DFT results

## reaction Ru(MeCp)* + O* → Ru* + cyclo[C(CH3)(O)CHCHCHCH]* on Ru(0001)
r²SCAN+rVV10//rev-vdW-DF2 results
remark: this method puts whole depositions too far uphill
energy of reaction with all species adsorbed separately: 1.56 eV

## AlH(CH₃)₂F(a) → AlH(CH₃)₂(a) + F(a) on the Al-terminated (110) face of Al₃Ta
r²SCAN+rVV10//rev-vdW-DF2 results
remark: this method puts whole depositions too far uphill
energy of reaction with all species adsorbed separately: 0.13 eV

## the reaction SiBr2* → SiBr* + Br* on Si-terminated tetragonal MoSi2(112)
optB88-vdW//rev-vdW-DF2 results
remark: not checked against measurements; the surface itself rearranges
energy of reaction with all species adsorbed separately: -0.22 eV

## amorphous Y2O3, reaction Y-O + HF → Y-F + H-O of one molecule with one Y-O bond, mean over 3 typical bonds
r²SCAN+rVV10 results
remark: this method missed its lab check on reaction energies; a learned potential made the glass; the search is unsure in glasses with a metal; at some sites the attacked bond doesn't fully break
reaction energy ΔE referenced to the isolated molecule and the bare glass, negative if favorable: -1.13 eV

## reaction Rh(MeCp)* → Rh* + (MeCp)* on Rh(111)
optB88-vdW//rev-vdW-DF2 results
remark: this method puts whole depositions too far uphill
energy of reaction with all species adsorbed separately: 0.24 eV

## H transfer to the surface, AlH₃(N(CH₃)₃)* → AlH₂(N(CH₃)₃)* + H*, on Al/Co-terminated CoAl(110)
optB88-vdW//rev-vdW-DF2 results
remark: this method puts whole depositions too far uphill
energy of reaction with all species adsorbed separately: -0.03 eV

## α-Al₂O₃(0001), hydroxylated, 15.3 bridging OH groups/nm², reaction O-H* + O-Mg(C5H5)* → (O)2Mg* + CpH (later ligand exchange; following O-H* + MgCp2 → O-Mg(C5H5)* + CpH; the grafted Mg is bonded to one O and two OH of the surface), 1.37 nm² cell
HSE06-D3(BJ)//r²SCAN+rVV10 results
remark: not checked against measurements
ΔE to the non-interacting products (reaction energy): 1.65 eV
energy change of reaction up to the adsorbed products: 0.74 eV
desorption energy of the volatile product: 0.91 eV

## decomposition of chemisorbed or physisorbed CHOH to surface-bound COH and H on Ni/Si-terminated NiSi(111)
optB88-vdW//rev-vdW-DF2 results
remark: not checked against measurements
energy of reaction with all species adsorbed separately: 0.22 eV